| Formula | Space group | System | expt. | Functional | Conduction band minimum below the vacuum level [eV] |
|---|---|---|---|---|---|
| monoclinic K$_2$Ca(SO$_4$)$_2$·H$_2$O | P2$_1$/m | (001) surface, terminated by O over O and S, from the bulk band edges | - | HSE | 0.56 |
| clathrate-I silicon | - | (110) surface, terminated by 2 Si over 2 Si, Si and Si, from the bulk band edges | Si (diamond, Fd-3m): electron affinity 4.05 eV (300 K) | HSE | 3.55 |
| Mg2Mn(PO4)2 | P21/c | (011) surface, ending in O over Mg, O, P and O, from the bulk band edges | - | HSE | 2.18 |
| monoclinic RuLaCa$_2$O$_6$ | Pc | (10$\bar{1}$) surface, terminated by O over O, O and Ca, from the bulk band edges | - | r²SCAN | 3.69 |
| tetragonal TaMnBa$_2$O$_6$ | I4/mmm | (101) surface, terminated by a half layer of Mn over BaO$_2$, from the bulk band edges | - | r²SCAN+U | 2.80 |
| monoclinic ordered Sb$_2$Se$_{1.5}$S$_{1.5}$ | P2$_1$/m | (10$\bar{1}$) surface, terminated by Se over Se, from the bulk band edges | - | r²SCAN+rVV10 | 4.66 |
| monoclinic Rb$_2$ZnBr$_4$ (rubidium tetrabromozincate) | P2$_1$/c | (001) surface, terminated by Br over Rb, from the bulk band edges | - | HSE | 1.79 |
| UP2S7 | Fddd | (113) slab, outermost layer a half-occupied layer of S, subsurface S, a half-occupied layer of S and PS, from the bulk band edges | - | r²SCAN+rVV10 | 5.67 |
| half-Heusler SnPdHf | - | (100) surface, terminated by HfSn over Pd, from the bulk band edges | - | HSE | 3.82 |
| orthorhombic SrAl$_2$S$_4$ (strontium thioaluminate) | Fddd | (001) surface, terminated by a half layer of Sr over S, from the bulk band edges | - | r²SCAN | 0.59 |
| tetragonal BeCd$_4$S$_5$ | I$\bar{4}$ | (100) surface, terminated by Cd over S, from the bulk band edges | - | HSE | 4.10 |
| orthorhombic ZnTiN$_2$ (zinc titanium nitride) | Pna2$_1$ | (010) surface, terminated by ZnTiN$_2$ over ZnTiN$_2$, pattern: 1 of 2 that end so, from the bulk band edges | - | HSE | 1.76 |
| rhombohedral Mn$_3$Na$_2$Cl$_8$ | R$\bar{3}$m | (10$\bar{1}$1) surface, terminated by a half layer of Cl over Mn, from the bulk band edges | - | r²SCAN+U | 2.98 |
| triclinic Ca$_2$V$_2$O$_7$ (calcium pyrovanadate) | P$\bar{1}$ | (110) surface, terminated by 2 O over Ca, from the bulk band edges | - | r²SCAN | 4.24 |
| tetragonal In$_2$CdSiAs$_4$ | I$\bar{4}$2m | (110) surface, terminated by CdSiAs$_2$ over As, from the bulk band edges | - | HSE | 4.47 |
| triclinic V$_3$ZnO$_8$ | P1 | (1$\bar{1}$0) surface, terminated by O over O and Zn, from the bulk band edges | - | r²SCAN | 5.92 |